Compound; Symmetry; Theory; Result
tetragonal SnMnRb2O4; I-4, no. 82; r2SCAN+U; sizes of spin moments (with spin-orbit coupling, Mn) 4.03 μB
orthorhombic PuBaRb2O5; Immm, no. 71; r2SCAN; sizes of spin moments (with spin-orbit coupling, Pu) 1.81 μB